Calculations on CaGaI3 in C2/m with DFT-r2SCAN yield a calculated energy band gap of 3.3 eV.